According to r2SCAN, molybdenum at the silicon position (Mo_Si) in 3C-carborundum [F4̄3m, no. 216] (in its lowest form at each charge) (remark: not checked against measurements) has a principal value of the isotropic elastic dipole tensor, P, for q = 0 (positive = expansive) of 10.7 eV.

According to r2SCAN, a substitutional beryllium dopant (Be_Al) in aluminium (Al) [Fm3̄m, no. 225] (remark: the same calculation in PBEsol missed its lab check) has a principal value of the isotropic elastic dipole tensor, P (positive = expansive) of -3.8 eV.